We ran PBEsol on a neutral Al antisite on the Cu site (next to 4 Al, 6 Cu and 2 Ni) in NiCu5Al2 [P4/mmm] (pure-element reservoirs, 32-atom supercell) and found that its energy of formation is -0.5 eV. We ran r2SCAN+rVV10 on a neutral Mo monovacancy (next to 6 S) in WMo3S6Te2 [P-6m2] (pure-element reservoirs, 36-atom supercell) and found that its energy of formation is 6.1 eV. We ran PBEsol on a neutral Br self-interstitial in CsSnFBr2 [P-1] (pure-element reservoirs, 30-atom supercell) (remark: doubtful: it relaxed to a cell whose proportions differ from the given one's by over 8%) and found that its energy of formation is 0.9 eV. We ran r2SCAN on a neutral Al antisite on the Ag site in Ca2AgAl7 [P4mm] (pure-element reservoirs, 40-atom supercell) (remark: doubtful) and found that its energy of formation is 0.5 eV. We ran PBEsol on a neutral N monovacancy in In4NP3 [Amm2] (pure-element reservoirs, 32-atom supercell) and found that its energy of formation is 0.6 eV. We ran PET-OMAD-S+D3(BJ) (machine-learned potential) on a neutral S monovacancy (site 1 of 4) in WSSe [Pm] (pure-element reservoirs, 24-atom supercell) and found that its energy of formation is 3.9 eV. We ran HSE06 on a neutral Cd antisite on the Zn site (site 1 of 5) in Cd3Zn5Se8 [Pmm2] (pure-element reservoirs, 32-atom supercell) (remark: doubtful: it includes the strain energy of another functional's geometry) and found that its energy of formation is 0.3 eV. We ran PBEsol on a neutral In monovacancy (site 1 of 2) in InGaAlP3 [Pm] (pure-element reservoirs, 24-atom supercell) and found that its energy of formation is 3.9 eV. When a neutral S vacancy (next to 3 Cd and 1 Zn) in Cd3ZnS3Se [Amm2] (32-atom cell, from the pure elements) is calculated with TM (remark: doubtful: it includes the strain energy of another functional's geometry), the energy of formation is 2.2 eV. When a neutral Ga antisite on the Sb site (site 3 of 4) in InGa4AlSb6 [Cm] (pure-element reservoirs, 36-atom supercell) is calculated with r2SCAN+SOC (remark: doubtful: it includes the strain energy of another functional's geometry), the energy of formation is 1.3 eV. When a neutral Ge vacancy (next to 1 C) in Ge3Si8C [Cm] (36-atom cell, from the pure elements) is calculated with LDA (remark: doubtful: it includes the strain energy of another functional's geometry), the energy of formation is 1.3 eV. We ran PBEsol on a neutral Cr monovacancy in FrK2CrO4 [I-42m] (pure-element reservoirs, 32-atom supercell) and found that its energy of formation is 9.7 eV. When a neutral Zn monovacancy (next to 1 S and 3 Se) in Zn5SSe2Te2 [Cm] (pure-element reservoirs, 30-atom supercell) is calculated with LDA (remark: doubtful: it includes the strain energy of another functional's geometry), the energy of formation is 3.0 eV. When a neutral Se antisite on the Pd site in PdCu2Se4 [Imma] (pure-element reservoirs, 28-atom supercell) is calculated with HSE06 (remark: doubtful: it includes the strain energy of another functional's geometry), the energy of formation is 2.0 eV. When a neutral As monovacancy (5-fold site) in La2Ir4GaAs3 [P-4m2] (pure-element reservoirs, 30-atom supercell) is calculated with PET-OMAD-S (machine-learned potential), the energy of formation is 3.0 eV. We ran PBEsol on a neutral In antisite on the Au site (11-fold site) in CoPdAu2In [P3m1] (pure-element reservoirs, 30-atom supercell) (remark: doubtful) and found that its energy of formation is 0.0 eV. We ran PBEsol on a neutral Cd monovacancy (site 1 of 4) in Cd4SnS4Se [R3m] (pure-element reservoirs, 30-atom supercell) (remark: doubtful: it relaxed to a cell whose proportions differ from the given one's by over 8%) and found that its energy of formation is 1.0 eV. When a neutral Ta antisite on the Zr site (site 2 of 4) in Zr2Ta2AlC3 [P3m1] (pure-element reservoirs, 48-atom supercell) is calculated with PET-OMAD-S (machine-learned potential), the energy of formation is 0.3 eV. We ran r2SCAN+D3(BJ) on a neutral Sn vacancy (site 2 of 2) in TiSnS4 [P3m1] (36-atom cell, from the pure elements) and found that its energy of formation is 6.2 eV. We ran MACE-MPA-0 (machine-learned potential) on a neutral Al-on-Zn antisite (next to 2 Al, 2 Mo and 6 Zn) in Mo2Zn9Al3 [P-3m1] (42-atom cell, from the pure elements) and found that its energy of formation is -0.2 eV. When a neutral Te monovacancy (next to 3 Ga) in InGa2TeSe2 [P1] (pure-element reservoirs, 36-atom supercell) is calculated with PET-OMat-S+D3(BJ) (machine-learned potential), the energy of formation is 2.0 eV. When a neutral Pt monovacancy (12-fold site) in YPt3P [Pm] (pure-element reservoirs, 30-atom supercell) is calculated with GAM (remark: doubtful: it includes the strain energy of another functional's geometry), the energy of formation is 1.7 eV. When a neutral Al vacancy in Y8GaAl2 [P-1] (33-atom cell, from the pure elements) is calculated with PBEsol, the energy of formation is 1.8 eV. We ran LAK on a neutral Cs monovacancy in Cs2PdH2 [Pnnm] (pure-element reservoirs, 30-atom supercell) (remark: doubtful: it includes the strain energy of another functional's geometry) and found that its energy of formation is 2.5 eV. We ran PBEsol on a neutral Hf vacancy in ScHfCo2 [P4/mmm] (32-atom cell, from the pure elements) and found that its energy of formation is 3.3 eV. When a neutral Mo monovacancy (site 1 of 2) in HfNbMo2N4 [P3m1] (pure-element reservoirs, 32-atom supercell) is calculated with HSE06 (remark: doubtful: it includes the strain energy of another functional's geometry), the energy of formation is -1.1 eV. When a neutral Ga monovacancy (site 2 of 3) in Ca2Zn3Ga4Sn [P-4m2] (pure-element reservoirs, 30-atom supercell) is calculated with r2SCAN+SOC, the energy of formation is 1.3 eV. When a neutral Mg antisite on the In site in MgIn2 [I4/mmm] (Mg-rich case, periodic cell with 27 atoms) is calculated with PET-OMat-S (machine-learned potential), the energy of formation is -0.2 eV. When a neutral S self-interstitial in Mg2STe [R3m] (pure-element reservoirs, 64-atom supercell) is calculated with r2SCAN, the energy of formation is 0.4 eV. When a neutral H interstitial in Zr2Sn3Se10 [C2/m] (30-atom cell, from the pure elements) is calculated with vdW-DF-C09 (remark: doubtful: it includes the strain energy of another functional's geometry), the energy of formation is 0.4 eV. We ran PBEsol on a neutral Rb self-interstitial in Rb3NbSe3Te [R3m] (pure-element reservoirs, 32-atom supercell) and found that its energy of formation is 0.4 eV. When a neutral Zn antisite on the As site in CsZnAs [P63/mmc] (pure-element reservoirs, 24-atom supercell) is calculated with HSE06 (remark: doubtful: it includes the strain energy of another functional's geometry), the energy of formation is 3.0 eV.